Computed values

At the optB88-vdW//rev-vdW-DF2 level, the reaction SiHBr* → SiBr* + H* on Si-terminated C49-TiSi2(021) (axes a < c < b) (remark: the same calculation in rev-vdW-DF2 missed its lab check) shows an activation barrier from the adsorbed reactant of 0.36 eV.

According to r2SCAN+rVV10//rev-vdW-DF2, the dissociation of Sc(CH3CH(CH2)CH3)Cl2* into ScCl2* and CH3CH(CH2)CH3* on Al/Sc-terminated Al3Sc(111) (remark: the same calculation in rev-vdW-DF2 missed its lab check; an earlier saddle may be higher) has an activation barrier from the adsorbed reactant of 0.17 eV.

According to r2SCAN+rVV10//rev-vdW-DF2, the reaction CH3NH2* → CH3* + NH2* on Cu(111) (remark: the same calculation in rev-vdW-DF2 missed its lab check) has an activation barrier from the adsorbed reactant of 2.30 eV and an energy of the transition state relative to the gas-phase reactant of 1.30 eV.

At the rev-vdW-DF2 level, cyclo[C(CH(CH3)2)CH2CH2CH(CH3)CHCH](ads) → cyclo[C(CH(CH3)2)CH2CH2C(CH3)CHCH](ads) + H(ads) on Ru(10-11) (remark: this method missed its lab check) shows an activation barrier from the adsorbed reactant of 0.14 eV.

At the optB88-vdW//rev-vdW-DF2 level, *CHCHCHCHCHCH2CHC → *CHCHCHCHCHCHCHC + *H on theta-CuAl2(001) (Al-terminated) (remark: the same calculation in rev-vdW-DF2 missed its lab check) shows an activation barrier from the adsorbed reactant of 1.07 eV.

According to RPBE//rev-vdW-DF2, CNH_ad → CN_ad + H_ad on Al-terminated γ-TiAl (110) has an activation barrier from the adsorbed reactant of 0.96 eV.

According to rev-vdW-DF2, the reaction SiHCl3* → SiHCl2* + Cl* on Mo(321) (remark: this method missed its lab check; it probably has a faster way to split; the saddle is mainly another motion than the bond's breaking; further bonds break past the saddle) has an activation barrier from the adsorbed reactant of 0.21 eV and an energy of the transition state relative to the gas-phase reactant of -0.67 eV.

At the rev-vdW-DF2 level, CH3NCCH2_ads → CH2CNCH2_ads + H_ads on silicon-terminated CoSi2(111) (remark: this method missed its lab check) shows an activation barrier from the adsorbed reactant of 1.45 eV and an energy of the transition state relative to the gas-phase reactant of -0.92 eV.

At the optB88-vdW//rev-vdW-DF2 level, Ti(NH)Cl3(ads) → TiNCl3(ads) + H(ads) on TiN(100) with mixed N/Ti termination (remark: the same calculation in rev-vdW-DF2 missed its lab check) shows an activation barrier from the adsorbed reactant of 1.61 eV.

At the optB88-vdW//rev-vdW-DF2 level, *SiH3CH3 → *SiH2CH3 + *H on t-MoSi2(112) (tetragonal phase, Si-terminated) (remark: the same calculation in rev-vdW-DF2 missed its lab check) shows an activation barrier from the adsorbed reactant of 0.45 eV and an energy of the transition state relative to the gas-phase reactant of 0.07 eV.

According to r2SCAN+rVV10//rev-vdW-DF2, the reaction Ta(CH3NCH2)* → Ta* + CH3NCH2* on N-terminated ε-TaN(10-11) (remark: the same calculation in rev-vdW-DF2 missed its lab check) has an activation barrier from the adsorbed reactant of 1.54 eV.

At the RPBE//rev-vdW-DF2 level, the reaction NH* → H* + N* on Mo/N-terminated β-Mo2N(001) shows an activation barrier from the adsorbed reactant of 1.11 eV.